First-principles data

orthorhombic (Pca2_1) Hf$_{0.5}$Zr$_{0.5}$O$_{2}$(001) ferroelectric capacitor with Ti-terminated TiN(111) electrodes at zero bias, 8 cation planes thick, ordered alloy, rock-salt TiN strained to the film, abrupt single-domain model, polarization relative to cubic fluorite, Nb in place of the metal of the electrode's first plane at the top interface, polarized away from the top interface / PBEsol on r2SCAN+rVV10 geometries (remark: not checked against measurements; the film became distorted at an interface; the reference film became distorted at an interface) / shift of the top interface's electron barrier from the unmodified interface's: 0.06 eV